First-principles data

According to HSE06-D3(BJ), the band of the O-H stretch of weakly hydrogen-bonded OH bonded to Hf and Si (one mode per cell) at the reacting site after the step O-HfBr3* + H2S → O-HfBr2(SH)* + HBr (earlier: HfBr4 binds at O-H and loses Br as HBr) on OH-terminated α-cristobalite SiO$_{2}$(101) with 4.9 single Si-OH groups per nm² (slab model with a cell area of 1.6 nm²) (remark: the product may have lower forms) has a mean length of the stretching bonds of 0.969 Å.